DFT-HSE06 run on baddeleyite (ZrO₂), interstitial vanadium diffusion, path: the lowest for long-range travel along one line, charge +2 (remark: a rival form or path lies close; not checked against measurements) finished: migration volume (positive if pressure raises the barrier) = 8.8 Å³
HSE06 on r2SCAN geometries run on In-Ga-Zn oxide (amorphous, 1:1:2 metal atomic ratio), H atom (neighbours Ga at 1.55 Å (which has 3 O), Zn at 2.01 Å (4 O); nearest O at 2.41 and 2.74 Å) at an O vacancy holding one H (charge 0; as H on metal; the missing O was bonded to 2 Ga and 1 Zn; nearest metals Ga at 1.5 Å, Zn at 2.0 Å, In at 3.0 Å, Zn at 3.2 Å and Zn at 3.3 Å) (remark: a learned potential made the glass; this form is never the stable one in HSE06) finished: net s spin on the atom (in its PAW sphere) = 0.003 electrons